DFT results

formula, space group, case, method, remark, result
Ta₄ZnGaC₂, P6̄m2, -, DFT (r2SCAN), -, density of states within about 0.2 eV of the Fermi level 0.338 states/eV per atom
ordered Hf₀.₅Zr₀.₂₅Ti₀.₂₅Se₂, C2/m, -, HSE12s, -, calculated band gap 0.74 eV
SnBiSbTe₄, -, "neutral tin antisite on the antimony site (Sn_Sb) in a sheet, simulation box of 28 atoms", hybrid DFT (HSE06), "doubtful: the k-mesh, or the interpolation on it, may be too coarse", calculated gap between filled and empty levels 0.042 eV
Ba₂MgAs₂, Cmc2₁, -, SCAN+rVV10, -, hole mass (harmonic mean over directions) 0.445 m_e
alumina, Pbcn, "bromine on the oxygen site (Br_O) (site 1 of 2), 1 in every 24 substituted", r²SCAN+D3(BJ), -, net spin moment of the cell 1 μB; largest spin moment on one atom 0.096 μB
pyrochlore In₂Ir₂O₇, -, -, DFT (r2SCAN), -, highest zone-centre vibration of the computed cell 758.3 cm⁻¹; Poisson's ratio (Hill average) 0.310; longitudinal speed of sound in a polycrystal 5.954 km/s; transverse speed of sound in a polycrystal 3.127 km/s; elastic Debye temperature 462.5 K
MnPtSe₄, C2/m, "two-dimensional (2D) nanosheet, 1-layer-thick film", rVV10, not the ground state, magnetic moment 0.50 μB per atom
Pd₆CuAl₂, Fmmm, "(001) surface plane, 18.2 Å thick", DFT (LDA), -, calculated band gap 0.00 eV